Compound; Space group; System; Theory; Remark; Weakest principal phosphorus-31 hyperfine coupling [MHz]; ³¹P principal hyperfine coupling constant (intermediate in magnitude) [MHz]; Largest-magnitude principal value of the ³¹P hyperfine tensor [MHz]
zinc-blende GaP; -; hafnium at the gallium position, charge -1, spin 1, about C3v symmetry, nucleus: P with 3 Ga at 2.34 Å and 1 Hf at 2.48 Å, 2.48 Å from the atom with the most spin, mean of 3 alike; HSE06; the isotropic part lacks core polarization; -48.0; -48.9; -50.4
ZrSiO4; I41/amd; nitrogen at the oxygen position next to phosphorus at the silicon position, charge -1, spin 1/2, about C1 symmetry, nucleus: P with 3 O at 1.55 to 1.57 Å and 1 N at 1.56 Å, part of the defect, 3.68 Å from the atom with the most spin; HSE06; "this charge is never the stable one; the isotropic part lacks core polarization"; -0.02; -1.48; 4.66